DFT results

Within ωB97M-V//ωB97X-D3(BJ), the gas-phase dissociative ionization e⁻ + Ru(EtCp)Et(CO)2 → Ru(EtCp)(CO)2 + C2H5⁺ + 2 e⁻ (remark: not checked against measurements) is found to have a thermochemical threshold E_th(0 K) of 10.19 eV. the reaction NbCp(CO)4(g) + 4 SiH3Cl(g) → NbSi2(s) + 5/3 CH3CCH(g) + 2 SiCl2(g) + 4 CO(g) + 31/6 H2(g) was studied in rev-vdW-DF2 (remark: this method missed its lab check, putting depositions too far uphill), where its reaction energy (electronic) equals 6.73 eV, its Δ_rG at 200 °C, p_i = 1 bar for every gas equals 1.15 eV, its Δ_rG at 300 °C, p_i = 1 bar for every gas equals 0.09 eV and its Δ_rG at 400 °C, p_i = 1 bar for every gas equals -0.97 eV. Within r²SCAN, a Ga atom (bonded to 4 O; 3.69 Å from the defect) (the higher in coupling of 2 such) at an O vacancy holding two H (charge +2; as one H on metal and a hydroxyl; the missing O was bonded to 4 Ga; nearest metals Ga at 1.8 Å, Ga at 2.1 Å, Ga at 2.2 Å, Ga at 2.4 Å and Ga at 3.3 Å) in Ga2O3 in the amorphous phase (remark: such values missed their lab check; a learned potential made the glass) is found to have a ⁷¹Ga quadrupolar coupling constant C_Q of -12.7 MHz and a quadrupolar asymmetry parameter η_Q of 0.17. Within r2SCAN+rVV10, a surface W atom (bonded to 10 W, and to Hf of the adsorbate; 0.2 Å below the adsorbate-free surface's top heavy atom) beside intact adsorbed HfBr4 on clean W(110) (adsorption density 0.88 nm⁻²) (remark: at best metastable, as a reacted form is lower) is found to have a lower end of the W–W bond-length range of 2.59 Å, an upper end of the W–W bond-length range of 3.17 Å and a W–Hf bond length to the adsorbate of 2.53 Å. A Zn atom (bonded to 4 O; 3.26 Å from the defect) at an O vacancy (charge +2; the missing O was bonded to 2 In and 1 Zn; nearest metals In at 2.0 Å, In at 2.1 Å, Zn at 2.8 Å, Zn at 3.3 Å and Zn at 3.5 Å) in amorphous ternary oxide containing indium and zinc in a mole ratio of 1 to 1 was studied in LAK on r2SCAN geometries (remark: such values missed their lab check; a learned potential made the glass; the sign means little, as η is near 1), where its ⁶⁷Zn quadrupole coupling C_Q (eQV_zz/h) equals 18.0 MHz. Within r2SCAN+rVV10, the reaction O-H* + O-Co(C5H5)* → (O)2Co* + CpH (later ligand exchange; following O-H* + CoCp2 → O-Co(C5H5)* + CpH; the grafted Co is bonded to one O and two OH of the surface) on hydroxylated α-Al2O3 substrate, (0001) face, bridging OH site density 15.3 nm⁻² (slab model with a 1.37 nm² lateral cell) (remark: the reference surface isn't in its lowest form; the surface rearranged as it relaxed) is found to have a Bader charge of reacting O (TS) of -1.45 e, a Bader charge of reacting H (TS) of 0.38 e and a Bader charge of reacting Co (TS) of 1.24 e. Within ωB97X-D3(BJ), the transition state of the gas-phase reaction MoCl5 + cyclo[OSiH2OSiH2] → Mo(OSiH2OSiH2Cl)Cl4 (doublet path; second reactant: a molecular model of a siloxane ring of two Si; surface modeled: silica) is found to have a forming Si–Cl bond length of 2.30 Å and a Si–Cl Mayer bond order (forming bond) of 0.66. the gas-phase reaction Hf(MeCp)2(CH3)2 + Si(NH2)4 → Hf(MeCp)2(CH3)(NH2) + Si(CH3)(NH2)3 (second reactant: a molecular model of an amino group; surface modeled: silicon nitride) was studied in transition-state theory with Eckart tunneling on PBE0-D3(BJ)//ωB97X-D3(BJ) (remark: not checked against measurements; another of the model's groups binds in the highest saddle, which may lie too low; part of the path wasn't followed, so the barrier may be higher), where its log₁₀[k_∞(100 °C)/(cm³ molec⁻¹ s⁻¹)] equals -30.2, its log₁₀[k_∞(200 °C)/(cm³ molec⁻¹ s⁻¹)] equals -27.4, its log₁₀[k_∞(300 °C)/(cm³ molec⁻¹ s⁻¹)] equals -25.6 and its log₁₀[k_∞(400 °C)/(cm³ molec⁻¹ s⁻¹)] equals -24.4. Within harmonic transition-state theory on r2SCAN+rVV10//rev-vdW-DF2, cyclo[CCHCHCHCHCH]* + O* → cyclo[CCCHCHCHCH]* + OH* on Ru(0001) (remark: the same calculation in rev-vdW-DF2 missed its lab check on barriers) is found to have a log10 k_fwd (s⁻¹ per site, unit coverages) at 200 °C of -6.8, a log10 k_fwd (s⁻¹ per site, unit coverages) at 300 °C of -3.3, a log10 k_fwd (s⁻¹ per site, unit coverages) at 400 °C of -0.8 and a lg(k_rev/s⁻¹) at 300 °C, site-normalised, unit coverages of 6.9. An In atom (bonded to 6 O at 2.14 to 2.29 Å) in amorphous InGaZnO4 (cooled at 3 K/ps) (defect-free, quenched sample 8) was studied in HSE06 on r2SCAN geometries (remark: such values missed their lab check, which had only other elements; a learned potential made the glass), where its ¹¹⁵In quadrupolar coupling constant C_Q equals 143 MHz. gaseous Si(NH2) (name: amidosilicon) was studied in ωB97M-V//ωB97X-D3(BJ), where its Si(3p) character of the hole left by vertical ionisation equals 95 % and its r_rms (ionized orbital, vertical ionization) equals 1.7 Å. Within HSE06-D3(BJ)//r2SCAN+rVV10, the reaction OH* + BuSH → SBu* + H2O (BuSH = butanethiol) on β-Si3N4(0001) with 6.0 × 10¹⁴ cm⁻² OH and 6.0 × 10¹⁴ cm⁻² NH (1.50 nm² of surface per supercell) (remark: not checked against measurements; the slab has a lower form) is found to have an energy of the adsorbed products relative to the separated reactants of 0.17 eV, an overall energy change of reaction from isolated reactants to isolated products of 0.60 eV, an overall reaction energy, separated reactants to separated products (annealed surface) of 0.19 eV and a desorption energy of the gaseous by-product of 0.43 eV. Within LAK on r2SCAN geometries, an O atom (of a hydroxyl; neighbours Zn at 1.91 Å (which has 4 O), Ga at 1.98 Å (5 O), Zn at 2.46 Å (5 O); H at 0.995 Å; 1.0 Å from the defect) at interstitial H (charge -1; as a hydroxyl; nearest metals Zn at 2.3 Å, Zn at 2.4 Å, Ga at 2.7 Å, Zn at 2.7 Å and Ga at 2.7 Å) in non-crystalline In–Ga–Zn oxide with [In]:[Ga]:[Zn] = 2:2:1 (remark: such values missed their lab check; a learned potential made the glass; the structure isn't a minimum in HSE06; metals trap two of the electrons, and in HSE06 such forms are almost never as stable as charge +1; the sign means little, as η is near 1) is found to have a ¹⁷O quadrupolar coupling constant C_Q of -5.07 MHz and a quadrupolar asymmetry parameter η_Q of 0.98. The recoil ejection of Cl from the surface of Si(111) with an on-top H monolayer (one per top Si) in which Cl replaces H at an areal density of 0.9 nm⁻² (Cl recoil perpendicular to and away from the surface, outermost site, 1 Cl–Si surface bond, cell area 1.15 nm², 0 K) was studied in r²SCAN (remark: this method missed its lab check on differences between elements' cohesive energies), where its neutral Cl removal energy at frozen geometry equals 4.16 eV. The band of the bend of OH bonded to two Hf (the higher in wavenumber of 2 such; 2 modes per cell) at the reacting site before the step O-H* + MoO2Cl2 → O-MoO2Cl* + HCl on hydroxyl-terminated monoclinic HfO2(-111) with 2.3 terminal and 2.3 bridged OH per nm² (computational cell 1.3 nm² in area) was studied in r2SCAN+rVV10 (remark: not checked against measurements), where its out-of-plane IR intensity per cell equals 2.0 km/mol. rock salt Al0.75Sc0.25N with P on 8.33% of the anion sites (stress-free, one quasi-random Al36Sc12P4N44 cell) was studied in PBEsol (remark: not checked against measurements), where its cell length a equals 4.289 Å. gaseous Cu(CH3N(CH3)NH) was studied in ωB97X-D3(BJ), where its dipole moment equals 2.84 D. the H⁻ + SiFClBr⁺ ion-pair channel of gas-phase SiHFClBr under electron impact was studied in PBE0-D3(BJ)//ωB97X-D3(BJ) (remark: not checked against measurements), where its thermochemical threshold E_th(0 K) equals 11.28 eV. Within r²SCAN, an O atom (bonded to 4 Zn; 2.49 Å from the defect) at interstitial H (charge -1; as H on metal; nearest metals Zn at 1.6 Å, Zn at 1.9 Å, Zn at 2.4 Å, Zn at 2.4 Å and Zn at 2.9 Å) in amorphous ternary oxide containing indium and zinc in a mole ratio of 1 to 5 (remark: such values missed their lab check; a learned potential made the glass; usually not the lowest form at this charge) is found to have a ¹⁷O quadrupolar coupling constant C_Q of 0.93 MHz and a quadrupolar asymmetry parameter η_Q of 0.80. the aqueous cleavage of the Ge-Si bond of Ge(OH)2F-SiH3 (a cluster model of SiGe) by water (3 further explicit waters, in pure water, an alternative to the lowest path found, associative path) was studied in LC-ωPBE-D3(BJ)/SMD//B3LYP-D4 (remark: this method missed its lab check; the vibrations don't confirm a saddle; ωB97M-V's barriers for Ge and SiGe are far above those from measured etch rates), where its Δ‡G at 25 °C (greatest increase from the reactants or any preceding local minimum) equals 197.4 kJ/mol. Within HSE06 on r2SCAN geometries, an In atom (bonded to 5 O; to 6 O without the defect; 2.18 Å from the defect) at an O vacancy holding one H (charge -1; as H on metal; the missing O was bonded to 3 In and 1 Zn; nearest metals In at 1.9 Å, In at 2.2 Å, In at 2.2 Å, In at 2.4 Å and Zn at 2.9 Å) in non-crystalline In–Ga–Zn oxide with [In]:[Ga]:[Zn] = 4:2:3 (remark: such values missed their lab check, which had only other elements; a learned potential made the glass; it may ionize in a larger cell; metals trap two of the electrons, and in HSE06 such forms are almost never as stable as charge +1) is found to have a ¹¹⁵In quadrupolar coupling constant C_Q of 204 MHz. Within LDA, perovskite BaZrO3 with 2 Ca for Ba in 8 formula units (one quasi-random cell, stress-free) (remark: not checked against measurements; the perovskite cell's tilts and polarity may come from its cation order) is found to have a formation energy relative to 0.75 perovskite BaZrO3 + 0.25 perovskite CaZrO3 of 151.1 meV per formula unit. wurtzite Al0.75Sc0.25N with Gd on 12.5% of the cation sites (stress-free, one quasi-random Al30Sc12Gd6N48 cell) was studied in r2SCAN+rVV10 (remark: this method missed its lab check), where its electromechanical coupling coefficient k_t² equals 18.5 %. polar orthorhombic (Pca21) HfO2 with Sc on 6.25% of the cation sites and Ta on 6.25% of the cation sites (zero external stress, random alloy modelled by one Hf28Sc2Ta2O64 SQS) was studied in HSE06 (remark: not checked against measurements), where its Hill average of the bulk modulus, K_H equals 214 GPa and its G_VRH equals 117 GPa.